We ran evGW0@r2SCAN on InAu2AsTe4 [P1] and found that its calculated smallest direct gap is 0.817 eV. We ran DFT (PBEsol) on Cu2ZnAl2Se5 [Cm] and found that its hole mass (harmonic mean over directions) is 0.582 m_e, its shear modulus (Hill average) is 28.81 GPa, its Young's modulus (Hill average) is 76.16 GPa, its Poisson's ratio (Hill average) is 0.322 and its longitudinal speed of sound in a polycrystal is 4.706 km/s.